Simulation summary

With r2SCAN+rVV10, we obtain for substitutional molybdenum on the hafnium site (MoHf) (next to 6 Hf and 8 Mn) in Hf3Mn2Ir (space group P4/mmm, no. 123) (16.7% Mo substitution) a density of electronic states g(E) within roughly 0.4 eV on either side of the Fermi level of 0.352 states/eV per atom, a total magnetization of the cell of 0.000 Bohr magnetons and a highest spin moment of any atom of 0.000 Bohr magnetons.
Calculations on substitutional niobium on the vanadium site (Nb_V) (next to 4 Al, 1 Mn and 9 V) in V4MnAl (space group P4/mmm, no. 123) (1 out of 16) with LDA yield a density of electronic states g(E) within roughly 0.4 eV on either side of the Fermi level of 1.104 states/eV per atom.
Calculations on a neutral Rb vacancy (17-fold site) in Rb5Hg19 (space group I4/m) (24-atom cell) with v2-sregTM yield a density of electronic states g(E) within roughly 0.4 eV on either side of the Fermi level of 0.343 states/eV per atom.
With r²SCAN, we obtain for Mo substituting for Ru (site 5 of 5) in Ru5Ir2Ni3 (space group P3m1) (20% Mo) a density of electronic states g(E) within roughly 0.4 eV on either side of the Fermi level of 0.949 states/eV per atom, a spin polarization near E_F of -26.67 %, a total magnetization of the cell of 2.51 Bohr magnetons and a highest spin moment of any atom of 0.828 Bohr magnetons.
Calculations on a neutral Pd vacancy (site 2 of 5) in TiMnPd14 (space group P4/mmm) (32-atom cell) with r²SCAN yield a density of electronic states g(E) within roughly 0.4 eV on either side of the Fermi level of 0.976 states/eV per atom, a spin polarization near E_F of -10.81 %, a total magnetization of the cell of 11.47 Bohr magnetons and a highest spin moment of any atom of 4.241 Bohr magnetons.
With r2SCAN+SOC, we obtain for a neutral lanthanum interstitial (La_i) in La3Rh4Ga2 (space group C2/m, no. 12) (27-atom supercell) a density of electronic states g(E) within roughly 0.4 eV on either side of the Fermi level of 0.600 states/eV per atom.
Calculations on substitutional magnesium on the titanium site (MgTi) in Ti6PdSb (space group Pm-3, no. 200) (16.7% Mg substitution) with r2SCAN-L yield a density of electronic states g(E) within roughly 0.4 eV on either side of the Fermi level of 1.084 states/eV per atom.
Calculations on a neutral Sn vacancy in IrSn4 (space group C2/m) (30-atom cell) with r2SCAN+SOC yield a density of electronic states g(E) within roughly 0.4 eV on either side of the Fermi level of 0.391 states/eV per atom.
Calculations on neutral indium on the scandium site (InSc) in ScInAl (space group P-6m2, no. 187) (36-atom supercell) with optB88-vdW yield a density of electronic states g(E) within roughly 0.4 eV on either side of the Fermi level of 0.464 states/eV per atom.
With LDA, we obtain for NiSi (nickel monosilicide) (space group Pmmn, no. 59) a density of electronic states g(E) within roughly 0.4 eV on either side of the Fermi level of 0.286 states/eV per atom.
Calculations on a neutral Rh-on-Ge antisite in CaRh2GaGe (space group I4mm) (25-atom cell) with EV93 yield a density of electronic states g(E) within roughly 0.4 eV on either side of the Fermi level of 0.464 states/eV per atom.
With PBEsol, we obtain for a neutral vacant germanium site (VGe) in GeSi3C3Sn (space group Pm, no. 6) (32-atom supercell) a density of electronic states g(E) within roughly 0.4 eV on either side of the Fermi level of 0.119 states/eV per atom.
Calculations on substitutional molybdenum on the tungsten site (MoW) (next to 4 Ge and 6 Si) in ordered WGe0.8Si1.2 (space group I4mm, no. 107) (20% Mo substitution) with HSE06 yield a density of electronic states g(E) within roughly 0.4 eV on either side of the Fermi level of 0.093 states/eV per atom.
Calculations on a neutral vacant germanium site (VGe) (site 3 of 10) in Ge10Si3C3 (space group P3m1, no. 156) (48-atom supercell) with GFN1-xTB (tight binding) (remark: doubtful: a label or description may not fit the structure that was computed) yield a density of electronic states g(E) within roughly 0.4 eV on either side of the Fermi level of 0.227 states/eV per atom.
With optB88-vdW, we obtain for substitutional gold on the palladium site (AuPd) (site 1 of 2) in D024 TiPd3 (space group P6_3/mmc, no. 194) (8.33% Au substitution) a density of electronic states g(E) within roughly 0.4 eV on either side of the Fermi level of 0.706 states/eV per atom.
Calculations on substitutional lead on the gallium site (PbGa) in Zn3GaO4 (space group I-42m, no. 121) (1 out of 4) with r²SCAN yield a density of electronic states g(E) within roughly 0.4 eV on either side of the Fermi level of 0.087 states/eV per atom.
Calculations on a neutral C vacancy (site 2 of 2) in Ti5NbC2N4 (space group P3m1) (48-atom cell) with PBEsol yield a density of electronic states g(E) within roughly 0.4 eV on either side of the Fermi level of 0.358 states/eV per atom.
Calculations on a neutral vacant rhodium site (VRh) (next to 1 Au and 6 La) in La6Rh2CoAu (space group R3, no. 146) (30-atom supercell) with WC yield a density of electronic states g(E) within roughly 0.4 eV on either side of the Fermi level of 0.919 states/eV per atom.
With r²SCAN, we obtain for Mn substituting for V in Nb2VAu2 (space group I4/mmm) (1 in 5) a density of electronic states g(E) within roughly 0.4 eV on either side of the Fermi level of 0.651 states/eV per atom.
Calculations on substitutional tin on the palladium site (SnPd) in CsCl-type PdAl (12.5% Sn substitution) with OFR2 yield a density of electronic states g(E) within roughly 0.4 eV on either side of the Fermi level of 0.241 states/eV per atom.
Calculations on neutral copper on the germanium site (CuGe) in CuGe (space group P6_3/mmc, no. 194) (32-atom supercell) with HSE06 yield a density of electronic states g(E) within roughly 0.4 eV on either side of the Fermi level of 0.266 states/eV per atom.
Calculations on substitutional bismuth on the praseodymium site (BiPr) in KPrS2 (space group R-3m, no. 166) (1 out of 7) with rMS-RPBEl (remark: doubtful: the cells may be in different spin or electronic states, so their differences needn't come from the stated change) yield a density of electronic states g(E) within roughly 0.4 eV on either side of the Fermi level of 0.330 states/eV per atom.
With HSE06, we obtain for neutral tin on the platinum site (SnPt) (site 3 of 4) in Pt9Sn2Bi (space group P4/mmm, no. 123) (24-atom supercell) a density of electronic states g(E) within roughly 0.4 eV on either side of the Fermi level of 0.478 states/eV per atom.
Calculations on a neutral Ca vacancy in CaLaPt4 (space group F-43m) (24-atom cell) with MS1 yield a density of electronic states g(E) within roughly 0.4 eV on either side of the Fermi level of 0.587 states/eV per atom.